Computed values

Crystal; Space group; Method; Centroid of the occupied Np 5f PDOS (E_VBM = 0) [eV]; S 3p orbital occupancy per atom; Centroid of the occupied S 3p PDOS (E_VBM = 0) [eV]
AgCsNpS3; No. 63; r²SCAN+rVV10; -0.79; 4.7; -2.31